Task: estimate the DFT-r2SCAN result for BiIrCa<sub>4</sub> [C2/c, No. 15].
Answer: spin polarisation at Fermi level 11 %

Q: What does DFT-r2SCAN give for CuRb<sub>3</sub>F<sub>7</sub> [P4/mbm, No. 127]?
A: The spin polarisation at Fermi level is -28 %.

Task: estimate the DFT-r2SCAN result for MgCeGeH [P4/nmm, No. 129].
Answer: spin polarisation at Fermi level 83 %

Task: estimate the DFT-r2SCAN result for NbMgTeO<sub>6</sub> [P-31c, No. 163].
Answer: spin polarisation at Fermi level 91 %

Task: estimate the DFT-r2SCAN result for Al<sub>2</sub>Rh<sub>4</sub>NiFe [P4/mmm, No. 123].
Answer: spin polarisation at Fermi level -35 %

Task: estimate the DFT-r2SCAN result for InAcIO<sub>6</sub> [P312, No. 149].
Answer: spin polarisation at Fermi level 90 %

Q: What does DFT-r2SCAN give for Am<sub>4</sub>Al<sub>6</sub>PoO<sub>12</sub> [I-43m, No. 217]?
A: The spin polarisation at Fermi level is 100 %.

Task: estimate the r²SCAN+rVV10 result for PuK<sub>8</sub>O<sub>6</sub> [R-3, No. 148].
Answer: spin polarisation at Fermi level 96 %

Q: What does r²SCAN+rVV10 give for SnMn<sub>2</sub>AgSe<sub>4</sub> [I-42m, No. 121]?
A: The spin polarisation at Fermi level is -91 %.

Task: estimate the DFT-r2SCAN result for TaIrRhO<sub>6</sub> [P4<sub>2</sub>nm, No. 102].
Answer: spin polarisation at Fermi level 40 %

Q: What does DFT-r2SCAN give for Cr4Fe5 [I4/mmm]?
A: The spin polarisation at Fermi level is 30 %.

Task: estimate the DFT-r2SCAN result for SnRuVTi [F-43m, No. 216].
Answer: spin polarisation at Fermi level -81 %

Q: What does DFT-r2SCAN give for Rb4K2Hg2O [C2/m]?
A: The spin polarisation at Fermi level is -3 %.

Q: What does r²SCAN+rVV10 give for V<sub>4</sub>HgTe<sub>8</sub> [F-43m, No. 216]?
A: The spin polarisation at Fermi level is 90 %.

Task: estimate the DFT-r2SCAN result for YbFr<sub>2</sub>F<sub>4</sub> [I4/mmm, No. 139].
Answer: spin polarisation at Fermi level -96 %

Q: What does DFT-r2SCAN give for NpAs [Fm-3m, No. 225]?
A: The spin polarisation at Fermi level is 16 %.

Q: What does DFT-r2SCAN give for NiPd2 [Immm]?
A: The spin polarisation at Fermi level is -68 %.

Q: What does DFT-r2SCAN give for Ca12AgZn6 [Im-3]?
A: The spin polarisation at Fermi level is 12 %.

Q: What does DFT-r2SCAN give for Mo<sub>2</sub>InAgO<sub>8</sub> [C2, No. 5]?
A: The spin polarisation at Fermi level is -48 %.

Q: What does DFT-r2SCAN give for Ni<sub>4</sub>CuSe<sub>8</sub> [F-43m, No. 216]?
A: The spin polarisation at Fermi level is 8 %.

Task: estimate the r²SCAN+U result for Co<sub>2</sub>Bi<sub>2</sub>O<sub>7</sub> [Fd-3m, No. 227].
Answer: spin polarisation at Fermi level 95 %

Q: What does r²SCAN+rVV10 give for Ba<sub>6</sub>AsN [C2/m, No. 12]?
A: The spin polarisation at Fermi level is -76 %.